Calculated properties

the (1 0 0) tetragonal GeLi2PbSe4 surface (I-42m, No. 121) (6.8 Å slab) was studied in GW (G0W0 from r²SCAN), where its calculated minimum direct band gap equals 3.076 eV.
The (11-20) surface of NiAgAl3 (R3m) (7.1 Å film) was studied in BEEF-vdW (remark: doubtful: it includes the strain energy of another functional's geometry), where its E_surf equals 1.15 J m-2.
orthorhombic vanadium titanium oxide (V2TiO5) (Cmcm, No. 63) was studied in r2SCAN meta-GGA, where its volume equals 11.3 Å³/atom.
Within HSE06 hybrid DFT, orthorhombic intermetallic BaSrPd2Pb6 (Amm2, No. 38) is found to have a calculated band-gap energy of 0.00 eV.
Within DFT-LDA, a neutral vacancy on the zirconium sublattice (VZr) in trigonal HfSe2Te2Zr (P-3m1, No. 164) (48 atoms per supercell, pure elements as reference) (remark: doubtful: it includes the strain energy of another functional's geometry) is found to have a defect formation enthalpy ΔH_f of 4.90 eV.
Within r2SCAN meta-GGA, the (11-20) trigonal CdPb2STe2 surface (P-3m1, No. 164) (13.0 Å slab) (remark: doubtful: the cells may differ in a second way, such as a distortion that only some of them made, so their differences needn't come from the stated change) is found to have an E_surf of 0.23 J m-2.
Within DFT (PBEsol), Ba2IrMnO6 (Fm-3m) (remark: doubtful: the cells may be in different spin or electronic states, so their differences needn't come from the stated change) is found to have a mean density of states in a window of roughly ±0.4 eV centred on E_F of 0.663 states/eV per atom and a spin polarisation of the electronic states near the Fermi level of 32.14 %.
Within r²SCAN+rVV10, the (1 1 0) Heusler Cu2InMn surface (6.5 Å slab) is found to have a spin polarisation of the electronic states near the Fermi level of -13.71 % and a highest spin moment of any atom of 4.261 μB.